Simulation summary

r2SCAN meta-GGA gives cubic CdTe in F-43m (under uniaxial compression along [100], all other stress components relaxed) (remark: not checked against measurements; approximate; only a few wavevectors were tested) a true stress at the first instability (by a soft phonon) of 3.13 GPa and an engineering compressive strain at the first instability of 28.4 %. GGA-PBEsol gives hexagonal Co in P6$_3$/mmc (under equibiaxial tensile strain in the (10-10) plane, relaxed along the normal) (remark: not checked against measurements; approximate; only a few wavevectors were tested) a true stress at the first instability (by a soft phonon) of 21.1 GPa and an engineering biaxial strain at the first instability of 6.8 %. r2SCAN meta-GGA predicts that tetragonal O$_2$Zr in P4$_2$/nmc (tetragonal phase, tensile loading in the [110] direction, all other stress components relaxed) (remark: not checked against measurements; approximate; only a few wavevectors were tested) has a true stress at the first instability (an elastic one) of 13.8 GPa and an engineering tensile strain at the first instability of 3.3 %. r2SCAN meta-GGA predicts that cubic RuSi in Pm-3m (uniaxial strain ε$_{zz}$, z ⊥ (111), ε$_{xx}$ = ε$_{yy}$ = ε$_{xy}$ = 0) (remark: not checked against measurements; approximate; only a few wavevectors were tested) has a true stress at the first instability (by a soft phonon) of 19.6 GPa and an engineering tensile strain at the first instability of 7.0 %. r2SCAN meta-GGA predicts that tetragonal O$_2$Sn in P4$_2$/mnm (rutile-type, pulled along [100] with all other stress components at zero) (remark: not checked against measurements; approximate; only a few wavevectors were tested) has a true stress at the first instability (by a soft phonon) of 25.7 GPa and an engineering tensile strain at the first instability of 23.1 %.